First-principles data

At the r2SCAN+rVV10 level, the removal of one surface atom as H2O(g) on HF-dosed hydroxylated m-ZrO2(001), 7.5 bridging OH/nm² before dosing and 7.5 HF/nm² adsorbed (1.07 nm² slab cell) (remark: not checked against measurements; a rebuilt layer, which a real surface needn't reach; an upper bound) shows a removal energy (at the easiest site found, with any ligands taken from the surface) of 1.10 eV. At the LAK on r2SCAN geometries level, an H atom (neighbours In at 1.84 Å (which has 5 O), Zn at 1.92 Å (3 O); nearest O at 2.73 and 2.75 Å) at an O vacancy holding one H (charge -1; as H on metal; the missing O was bonded to 1 In, 2 Ga and 1 Zn; nearest metals Zn at 2.1 Å, In at 2.2 Å, Ga at 2.2 Å, Ga at 2.8 Å and Zn at 3.1 Å) in amorphous In-Ga-Zn oxide (In:Ga:Zn = 1:4:1) (remark: such values missed their lab check, which had only other elements; a learned potential made the glass; it may ionize in a larger cell; metals trap two of the electrons, and in HSE06 such forms are almost never as stable as charge +1) shows a quadrupole coupling C_Q of ²H of 0.050 MHz and a field-gradient asymmetry η of 0.19. According to LAK on r2SCAN geometries, an O atom (bonded to 2 In and 2 Zn; 3.33 Å from the defect) (the higher in coupling of 2 such) at an O vacancy (charge +2; the missing O was bonded to 2 In and 2 Zn; nearest metals In at 2.2 Å, Zn at 2.5 Å, Zn at 2.5 Å, Zn at 2.9 Å and Zn at 3.2 Å) in a-In–Ga–Zn–O with cation ratio In:Ga:Zn = 5:1:6 (remark: such values missed their lab check; a learned potential made the glass; includes a lasting rearrangement of the glass) has a quadrupole coupling C_Q of ¹⁷O of 3.30 MHz. According to PW6B95-D3(BJ)//ωB97X-D3(BJ), gas-phase Al(CH3CH(CH3)O)(CH3)2 + HBr → Al(CH3CH(CH3)O)(CH3)Br + CH4 (remark: the same calculation in ωB97M-V missed its lab check on activation energies) has an activation enthalpy at 298 K (from separated reactants, singlet path) of 2.3 kJ/mol. According to r2SCAN meta-GGA, a S dopant on an As site next to a H interstitial in zinc-blende GaAs (N↑ − N↓ equivalent to 0 μB at q = +2 and 1 μB at q = +1, higher-lying local minimum at q = +2) (remark: one charge is never the lowest (negative U); the pair isn't bound at some charges; the carrier changes its orbital on the way; from an extrapolated curve; such barriers missed their lab check, and real ones can be far lower) has a classical capture barrier from the configuration-coordinate curves (electron capture at charge +2) of 0.01 eV. According to DD-PBE0 on HSE06 geometries, a Zn dopant on an Al site next to a Zr dopant on an Al site in wurtzite AlN (space group P63mc, hexagonal) (charge +1, spin 1/2, about Cs symmetry, nucleus: Zr with 5 N at 2.03 to 2.93 Å, part of the defect, 4.98 Å from the atom with the most spin) has a quadrupole coupling eQVzz/h of ⁹¹Zr of -15.1 MHz and a net spin on the atom (in its Voronoi cell) of 0.004 electrons. According to r2SCAN on r2SCAN+rVV10 geometries, a surface Cu atom (bonded to 8 Cu, and to C and Co of the adsorbate; level with the adsorbate-free surface's top heavy atom) beside the adsorbed product of the step CoCp(CO)2 → Co(C5H5)(CO)* + CO* on bare Cu(100) surface (θ = 0.99 nm⁻²) (remark: the product may have lower forms) has a Bader charge of Cu (ground state) of 0.10 e and a Bader charge of Cu (with the core hole, counting its charge) of 0.58 e. According to rev-vdW-DF2//r2SCAN+rVV10, the reaction O-H* + Zr(NMe2)4 → O-Zr(NMe2)3* + HNMe2 (first ligand exchange) on hydroxylated HfO2(001) of the monoclinic phase, with 7.6 bridging OH groups per nm² (A_cell = 1.06 nm²) (remark: not checked against measurements; crowded by its periodic images) has an adsorption energy before reaction (negative if bound) of -1.94 eV. According to binary-encounter-Bethe (BEB) theory on G0W0 levels//ωB97X-D3(BJ), gaseous BMe(NMe2) (name: (dimethylamido)(methyl)boron) (remark: this method missed its lab check) has a peak total electron-impact ionization cross section of 13.8 Å². According to r2SCAN + one-dimensional multiphonon theory with HSE06 coupling, C on O's site in rutile SnO2 (space group P42/mnm) (net spin 0 μB at charge +4 and 1 μB at charge +3, in a metastable form at charge +4 and +3) (remark: it has rearranged away from the named sites; one charge is never the lowest (negative U); the same atoms are lower as another defect; from an extrapolated curve; such values missed their lab check badly, and real capture can be far faster) has a direct multiphonon capture cross-section at 300 K (electron capture at charge +4) of 4.3e-14 cm². At the r2SCAN+rVV10//rev-vdW-DF2 level, RhCl(CO)2 adsorbed on Al/Rh-terminated RhAl(110) precovered with 5.9 CH3 per nm² (1.01 nm² cell) (remark: the same calculation in rev-vdW-DF2 missed its lab check on clean surfaces; it may split as it lands; an adsorbed state may be short-lived) shows a change in adsorption energy from the clean surface (positive if weaker) of 0.91 eV. According to RPBE//r2SCAN+rVV10, the reaction BCl3 → BCl2* + Cl* (dissociative adsorption) on pristine Pt(111) surface (in-plane supercell area 1.07 nm²) (remark: r2SCAN+rVV10 missed its lab check on barriers; its electronic state is in doubt) has an activation barrier (from the adsorbed state) of 0.00 eV, a transition-state energy (relative to the separated reactants) of 0.37 eV, a reverse barrier of 0.13 eV and an overall barrier (largest rise from any state to a later one) of 0.38 eV. According to PBEsol ΔSCF on r2SCAN+rVV10 geometries, a Hf atom (in C9H17HfN2; bonded to 2 N and 5 C, and to Ge of the surface) of reacted HfCp(NMe2)3 (split into C9H17HfN2 (on Ge) and C2H6N (on Si)) on bare Si0.5Ge0.5(100) in the p(2×2) buckled-dimer reconstruction (θ = 0.82 nm⁻²) (remark: not checked against measurements; one random arrangement of the alloy; other products may be lower; less sure for a transition metal in a compound) has a core-level Hf 4f7/2 binding-energy shift (relative to Hf bonded to 3 N and 5 C in gaseous HfCp(NMe2)3) of 0.01 eV. According to optB88-vdW//rev-vdW-DF2, CH3CH(CH2)CH3/θ-CuAl2(101) (Al/Cu-terminated) (slab cell with a surface area of 1.41 nm²) (remark: not checked against measurements; the surface itself rearranges) has a mean formation energy per adsorbate (5.0 per nm², against CH4(g) and H2(g)) of 2.14 eV and a mean formation energy per adsorbate (5.7 per nm², against CH4(g) and H2(g)) of 2.50 eV. At the optB88-vdW level, WS2 (space group P63/mmc, hexagonal) (2H phase, stretched in the [0001] direction, transverse and shear stresses relaxed) (remark: not checked against measurements) shows an engineering tensile strain at the peak stress of 11 %. According to ωB97X-D3(BJ), the product adduct in the gas-phase ligand-exchange reaction of MoH(O)2Br with AlH3 to give MoH2(O)2 and AlH2Br (singlet spin state) has a Mo-Br distance (bond that the reaction breaks) of 2.52 Å, a Mo-Br Mayer bond order (bond that the reaction breaks) of 0.80, a Al-H distance (bond that the reaction breaks) of 3.86 Å, a Al-H Mayer bond order (bond that the reaction breaks) of 0.00, a Mo-H distance (bond that the reaction forms) of 1.68 Å and a Mo-H Mayer bond order (bond that the reaction forms) of 0.86.